Simulation summary

Calculations on perovskite-type SrTiO3 in which calcium replaces 2 of the strontium atoms and zirconium replaces 2 of the titanium atoms in 8 formula units (one quasi-random realization, no residual stress) with HSE06 on r2SCAN+rVV10 geometries (remark: not checked against measurements; the perovskite cell's tilts and polarity may come from its cation order) yield an energy relative to 0.75 perovskite SrTiO3 + 0.25 perovskite CaZrO3 of 104.6 meV per formula unit.